Calculated properties

| Compound | Space group | Case | experimental value | Functional | Remark | Result |
|---|---|---|---|---|---|---|
| Ti2V2W2Zn intermetallic | I4/mmm | - | - | DFT (r2SCAN) | - | calculated VBM–CBM gap 0.00 eV |
| S3Sn13Te10 | R3 | - | - | r2SCAN+rVV10 | - | shear modulus G 21 GPa; elastic modulus 51 GPa |
| CsGeTe2 | P2_1/c | temperature: 300 | - | r2SCAN+rVV10 | - | lattice thermal conductivity κL in the c direction at 300 K from the phonon BTE with the r2SCAN functional 0.59 W/(m·K) |
| Cd2CsMgPrS5 | P3m1 | - | - | hybrid DFT (HSE06) | 4f levels left out | calculated direct band gap 2.97 eV; bandgap calculated with spin–orbit coupling (SOC) 2.93 eV |
| delafossite CuO2Sm | - | - | - | r2SCAN+U | - | compression modulus 121 GPa |
| 1T-Te2Ti | - | - | - | Eliashberg theory (on r2SCAN's linear response, with PBEsol's spin-orbit correction) | - | Sommerfeld coefficient γ (r2SCAN, SOC-corrected where applicable) 3.70 mJ/(mol K²); anisotropic Eliashberg Tc with the r2SCAN functional (incl. SOC correction, if any) 0.0 K; dimensionless e-ph coupling constant 0.30; isotropic Eliashberg Tc 0.0 K; r2SCAN λ⟨ω²⟩ with spin-orbit correction where applied 77 meV²; Allen-Dynes logarithmic average frequency ωln (r2SCAN, any SOC correction included) 13.6 meV |
| ScTi3Zn4 intermetallic | Im-3m | - | - | DFT-PBEsol | - | formation energy -0.22 eV atom⁻¹ |
| LiLuPt3Be13 intermetallic | P3m1 | temperature: 300 | - | Boltzmann equation in PET-MAD, on a structure that the potential relaxed and DFT didn't | - | relative coherence contribution to the lattice thermal conductivity at 300 K (BTE, machine-learned potential) 9.90 %; 4-phonon scattering normalised by total scattering for heat-transporting modes at 300 K (phonon Boltzmann equation, MLFF) 5.3 %; phonon mean free path at 50% cumulative lattice thermal conductivity at 300 K (BTE, machine-learning potential) 24.3 nm; κph(300 K) along a from Boltzmann transport with a machine-learned force field 4.09 W/(m·K); κph,b (300 K, MLIP + BTE) 4.09 W/(m·K); c-axis lattice thermal conductivity at 300 K from the Boltzmann transport equation with a machine-learned potential 2.63 W/(m·K) |
| wurtzite HgTe | - | - | - | r2SCAN's bands fitted to HSE06's (with spin-orbit coupling) | - | HSE06+SOC band gap of the bands used (negative for band overlap) 0.00 eV |
| zinc-blende ZnSe | F-43m | temperature: 300 | thermal conductivity 18 W/(m K) (cubic, single crystal) | Boltzmann equation in r2SCAN | - | isotropic average of the lattice thermal conductivity at 300 K at the r2SCAN level 19.7 W/(m·K); lattice thermal conductivity along the least conductive direction at 300 K (BTE, r2SCAN) 19.70 W/(m·K); ratio of maximum to minimum directional lattice thermal conductivity at 300 K from the Boltzmann transport equation with the r2SCAN functional 1.00; average phonon linewidth-to-frequency ratio at 300 K from the Boltzmann transport equation with r2SCAN 0.96 %; relative coherence contribution to the lattice thermal conductivity at 300 K (BTE, r2SCAN) 0.89 % |
| cesium cadmium tin telluride (Cs2CdSnTe4) | I-42m | - | - | r2SCAN+rVV10 | - | shear modulus G 11 GPa; elastic modulus 27 GPa |
| Li3Pd2Be13 intermetallic | P-6m2 | (20-21) facet | - | DFT (r2SCAN) | - | surface energy 1.88 J/m² |